Simulation summary

amorphous SiO2 with an areal fluorine density of 4.1 atoms/nm², etch step (*O)SiF3 + HF(g) + H2O(g) → *OH + H2O(g) + SiF4(g) (HF breaking the last Si-O back bond, with H2O as the proton's relay; once the site has reacted with 2 HF), at the Si atom initially coordinated to three F at 1.56, 1.57 and 1.57 Å and one O at 1.60 Å, breaking the 1.60 Å bond, 1.45 nm² supercell by HSE06-D3(BJ)//r2SCAN+rVV10 with a ωB97M-V cluster correction (remark: not checked against measurements; one patch of a glass that a learned potential made; one site of one small amorphous model; the surface is metastable, as it has a lower form) -> ΔE_ads of the co-adsorbed reactant pair (negative if favorable) -1.07 eV, E(separated products) − E(separated reactants) 0.02 eV, energy of the adsorbed products relative to the separated reactants -0.84 eV, product desorption energy (total for both gas molecules) 0.87 eV